Computed values

Task: estimate the DFT (PBE) result for hafnium zirconate (space group P-4m2).
Answer: calculated bandgap 4.32 eV

Q: What does PBE+D3(BJ) give for TaWS3Se (space group P3m1) (+1% biaxial strain in the (0001) plane, other dimensions held)?
A: The density of states within about 0.2 eV of the Fermi energy is 0.410 states/eV per atom, the energy relative to the unstrained structure is 2.960 meV per atom and the direction-averaged in-plane stress σ_ip (positive for tension) is 2.587 GPa.

Task: estimate the PBE+U result for BaCaFe4O7 (space group Cc).
Answer: mean atomic volume 14.5 Å^3/atom

Q: What does r2SCAN meta-GGA give for ZrTaPtZn (space group P4mm)?
A: The mean atomic volume is 17.4 Å^3/atom.